First-principles data

Task: estimate the DFT-PBEsol result for Ba5SrTiO8 (space group Immm) (remark: doubtful: the cell and its end members may not have kept one structure).
Answer: E_mix (ref. Sr6TiO8 and Ba6TiO8, both Fm-3m) 9.953 meV per atom

Q: What does ωB97X give for a neutral Mg-on-Sn antisite in MgSnSi2O6 (space group C2/c) (60-atom cell)?
A: The calculated largest energy gap near the Fermi level is 9.531 eV and the calculated E_LUMO − E_HOMO is 9.531 eV.